rhombohedral Nb2AuC (R-3m)
functional: r²SCAN
DOS(EF): 0.51 per eV per atom

Remeika phase Nd3Rh4Sn13
functional: r²SCAN
EFG Vzz (Rh): 2.03 ×10²¹ V/m²
asymmetry parameter of the electric field gradient at Rh: 0.00

CuInZrS3 (P21/m)
functional: r²SCAN
EFG Vzz (Cu): 2.11 ×10²¹ V/m²
asymmetry parameter of the electric field gradient at Cu: 0.20
unsigned quadrupole coupling constant (QCC) of Cu: 11.2 MHz
Cu NQR frequency ν_NQR (highest line): 5.65 MHz
EFG Vzz (In): 2.00 ×10²¹ V/m²
asymmetry parameter of the electric field gradient at In: 0.94

SrCaMgBr6 (P-31c)
functional: r²SCAN+rVV10
atomic volume: 31.6 A^3/atom

monoclinic Cs2NaCoO4 (P21/m)
functional: r²SCAN+U
average atomic basin volume of cesium from Bader analysis: 33.1 Å3
average atomic basin volume of sodium from Bader analysis: 8.4 Å3
average atomic basin volume of cobalt from Bader analysis: 8.0 Å3
average atomic basin volume of oxygen from Bader analysis: 17.0 Å3

trigonal Gd2H2ICl3 (P3m1)
functional: r²SCAN+rVV10
conduction-band density-of-states effective mass: 19 m0
effective DOS Nc (T = 300 K): 2.1e+21 cm^-3
spacing of the two lowest conduction bands in the spin channel of the CBM: 0.00 eV
hole effective mass mh*: 1.7 m0
m*_DOS,h: 3.6 m0
effective valence band density of states (300 K): 1.7e+20 cm^-3

Y4Bi2N (I4/mmm)
functional: r²SCAN+rVV10
reflection dip wavelength λ_dip: 600 nm
reflectivity at the bottom of the spectral dip: 24 %

CaSc2TiO6 (R3)
functional: r²SCAN
elastic stiffness C11: 304 GPa
elastic stiffness C12: 148 GPa
elastic stiffness C13: 103 GPa
elastic stiffness C33: 249 GPa
elastic stiffness C44: 73.0 GPa
elastic stiffness C14: 9.7 GPa